First-principles data

ZnNi2IrO6 (R3); r2SCAN+U; rms displacement along one axis at 0 K (Zn) 0.043 Å; rms displacement along one axis at 0 K (Ni) 0.038 Å; rms displacement along one axis at 0 K (Ir) 0.025 Å; rms displacement along one axis at 0 K (O) 0.053 Å
BaScSe2F (P4/mmm); DFT-r2SCAN; rms displacement along one axis at 0 K (Ba) 0.043 Å; rms displacement along one axis at 0 K (Sc) 0.045 Å; rms displacement along one axis at 0 K (Se) 0.044 Å; rms displacement along one axis at 0 K (F) 0.069 Å
RuCuCa2O6 (P21/c); DFT-r2SCAN; rms displacement along one axis at 0 K (Ca) 0.048 Å; rms displacement along one axis at 0 K (Cu) 0.037 Å; rms displacement along one axis at 0 K (Ru) 0.031 Å; rms displacement along one axis at 0 K (O) 0.057 Å
PdZn2F6 (P-31m); DFT-r2SCAN; rms displacement along one axis at 0 K (Zn) 0.043 Å; rms displacement along one axis at 0 K (Pd) 0.036 Å; rms displacement along one axis at 0 K (F) 0.063 Å
NaPr2S2O8F3 (C2/c); DFT-r2SCAN; rms displacement along one axis at 0 K (Na) 0.072 Å; rms displacement along one axis at 0 K (Pr) 0.032 Å; rms displacement along one axis at 0 K (S) 0.040 Å; rms displacement along one axis at 0 K (O) 0.062 Å; rms displacement along one axis at 0 K (F) 0.062 Å
Y3BiRu4O14 (R-3m); DFT-r2SCAN; rms displacement along one axis at 0 K (Y) 0.039 Å; rms displacement along one axis at 0 K (Bi) 0.032 Å; rms displacement along one axis at 0 K (Ru) 0.029 Å; rms displacement along one axis at 0 K (O) 0.054 Å
GaScBa2O5 (Imma); DFT-r2SCAN; rms displacement along one axis at 0 K (Ba) 0.036 Å; rms displacement along one axis at 0 K (Sc) 0.041 Å; rms displacement along one axis at 0 K (Ga) 0.036 Å; rms displacement along one axis at 0 K (O) 0.062 Å
Mn2Os(CN)6 (manganese hexacyanoosmate(II)) (P-31m); DFT-r2SCAN; rms displacement along one axis at 0 K (Mn) 0.048 Å; rms displacement along one axis at 0 K (Os) 0.031 Å; rms displacement along one axis at 0 K (C) 0.060 Å; rms displacement along one axis at 0 K (N) 0.069 Å
stannite-type copper magnesium tin sulfide; DFT-r2SCAN; rms displacement along one axis at 0 K (Cu) 0.055 Å; rms displacement along one axis at 0 K (Mg) 0.060 Å; rms displacement along one axis at 0 K (Sn) 0.039 Å; rms displacement along one axis at 0 K (S) 0.052 Å
Sn3As4 (P-43m); r2SCAN+rVV10; rms displacement along one axis at 0 K (Sn) 0.040 Å; rms displacement along one axis at 0 K (As) 0.045 Å
UFeBa2O6 (Fm-3m); r2SCAN+U; rms displacement along one axis at 0 K (Ba) 0.037 Å; rms displacement along one axis at 0 K (Fe) 0.038 Å; rms displacement along one axis at 0 K (U) 0.024 Å; rms displacement along one axis at 0 K (O) 0.063 Å
Cs2V2O6·H2O (Pbcm); DFT-r2SCAN; rms displacement along one axis at 0 K (Cs) 0.052 Å; rms displacement along one axis at 0 K (V) 0.048 Å; rms displacement along one axis at 0 K (O) 0.077 Å; rms displacement along one axis at 0 K (H) 0.147 Å